Computed values

With HSE06@PBE, we obtain for Ba2HgB2O6 in R-3m (at a pressure of 4 GPa) a calculated min. direct gap of 3.429 eV.
With GGA-PBEsol, we obtain for IrPt2Ni5Si8 in Pm (-2.4% (001) biaxial strain) a cell volume per atom of 12.5 Å^3/atom.
With GGA-PBE, we obtain for NaAgBr2 in P3m1 (with the lattice vectors of NaAgCl2) a directional harmonic mean hole mass ⟨1/mh*⟩⁻¹ of 0.965 m₀.
With CHGNet 0.3.0 (machine-learned potential), we obtain for TiBiFe2O6 in R3 (-2% biaxial strain in the (11-20) plane) a cell volume per atom of 11.9 Å^3/atom.